First-principles data

| Compound | Space group | System | Method | Remark | top zone-centre optical mode [cm-1] |
|---|---|---|---|---|---|
| Cd8PdNi3 | Pm-3m | same cell size and shape as Ni3PdIn8 | DFT-r2SCAN | without LO-TO splitting | 177 |
| Hg2SrGe2 | I4/mmm | - | DFT-r2SCAN | without LO-TO splitting | 137 |
| TiZrSe2Te2 | P3m1 | -1% uniaxial strain parallel to [11-20] | r2SCAN+D3(BJ) | without LO-TO splitting | 285 |
| A15 RhNb3 | - | +0.75% (001) biaxial strain | DFT-HSE06 | without LO-TO splitting | 323 |